Formula & Space group & Case & Method & Remark & Axial nickel-61 hyperfine coupling constant b (convention A∥ = a + 2b) [MHz] \\
\hline
Si2N2O & Cmc2_1 & nickel incorporated on the silicon sublattice, charge 0, spin 2, about C1 symmetry, nucleus: Ni with 1 O at 1.77 Å and 3 N at 1.84 to 1.90 Å, part of the defect and with the most spin & DD-PBE0 on HSE06 geometries & transition-metal guests' couplings missed their lab check; the orbital term is left out, and may be large & 9.52 \\
3C-SiC & - & nickel incorporated on the silicon sublattice, 3C polytype, charge +1, spin 1/2, about C3v symmetry, nucleus: Ni with 4 C at 1.92 to 1.93 Å, part of the defect and with the most spin & r2SCAN on HSE06 geometries & transition-metal guests' couplings missed their lab check; the orbital term is left out, and may be large & -41.3 \\